First-principles data

B3LYP-D4/C-PCM with 12 explicit outer waters run on aqueous [TiO(C5H7O2)2(H2O)], octahedral, singlet, ligand bound by 4 carbonyl O; ligand, in any protonation state: acetylacetonate finished: mean Ti–O=C bond length = 2.009 Å, mean Ti–O(oxido) bond length = 1.650 Å, average Ti–O_w bond distance = 2.718 Å, n_HB donated to outer-shell waters = 1, number of hydrogen bonds donated to the solute by outer-shell water molecules = 6